Computed values

According to DFT-r2SCAN, an O atom (bonded to 1 Ga and 3 Zn; 3.71 Å from the defect) at an O vacancy with one H 4.8 Å away (charge -1; as H on metal; the missing O was bonded to 1 In and 2 Zn; the metals nearest to the vacant site are In at 1.4 Å, Zn at 2.0 Å, Zn at 2.5 Å, Zn at 3.1 Å and Zn at 3.3 Å) in amorphous phase of In-Ga-Zn-O with 1:1:2 cation stoichiometry (remark: not checked against measurements; a learned potential made the glass; metals trap two of the electrons, and in HSE06 such forms are almost never as stable as charge +1; without the cell's charged background, about 0.2 eV higher per unit of positive charge; with the core hole its sign may differ) has an O 1s binding energy shift in the initial-state approximation, relative to the O mean in the pristine film of 0.56 eV and an initial-state contribution to the O 1s binding energy shift, referenced to the same atom with no defect present of 0.01 eV.

At the DFT-r2SCAN level, an O atom (bonded to 2 In and 2 Zn; 3.14 Å from the defect) at an O vacancy (charge 0; the missing O was bonded to 1 In and 3 Zn; nearest metals Zn at 1.8 Å, Zn at 1.9 Å, In at 2.2 Å, Zn at 2.8 Å and Zn at 3.4 Å) in a-In-Zn-O (cation ratio In:Zn = 1:3) (remark: not checked against measurements; a learned potential made the glass; with the core hole its sign may differ) shows an O 1s binding energy shift in the initial-state approximation, relative to the O mean in the pristine film of 0.64 eV and an initial-state contribution to the O 1s binding energy shift, referenced to the same atom with no defect present of 0.11 eV.

At the DFT-r2SCAN level, an O atom (bonded to 1 In and 2 Ga; 3.99 Å from the defect) at interstitial H (charge +1; as a hydroxyl; nearest metals In at 2.4 Å, Ga at 2.4 Å, Ga at 2.5 Å, In at 2.6 Å and In at 3.8 Å) in a-In-Ga-O (cation ratio In:Ga = 1:1) (remark: not checked against measurements; a learned potential made the glass; without the cell's charged background, about 0.2 eV higher per unit of positive charge; with the core hole its sign may differ) shows an O 1s binding energy shift in the initial-state approximation, relative to the O mean in the pristine film of 0.73 eV and an initial-state contribution to the O 1s binding energy shift, referenced to the same atom with no defect present of 0.26 eV.

According to DFT-r2SCAN, an O atom (bonded to 2 Ga and 1 Zn; 2.78 Å from the defect) at an O vacancy holding one H (charge +1; as H on metal; the missing O was bonded to 2 Ga and 1 Zn; nearest metals Ga at 1.8 Å, Zn at 2.1 Å, Ga at 2.7 Å, Ga at 3.6 Å and Ga at 3.6 Å) in amorphous Ga-Zn oxide (Ga:Zn = 2:1) (remark: not checked against measurements; a learned potential made the glass; without the cell's charged background, about 0.2 eV higher per unit of positive charge; with the core hole its sign may differ) has an O 1s binding energy shift in the initial-state approximation, relative to the O mean in the pristine film of -0.06 eV and an initial-state contribution to the O 1s binding energy shift, referenced to the same atom with no defect present of -0.09 eV.